crystal  symmetry  case  functional  result
Hf2Zr3NbN6  P-6m2  -  GGA-PBEsol  ΔH_f -1.76 eV/atom
rubidium germanide  #189  -  DSH  calculated minimum direct band gap 2.366 eV
delta-Al3Ni2  #164  [0001], [11-20] shear strain component = +2.25%  AM05  DOS near E_F (about ±0.2 eV) 0.266 states/eV per atom
Cd4HgSe5  #82  -  r²SCAN  hole effective mass (harmonic mean over directions) 0.173 m_0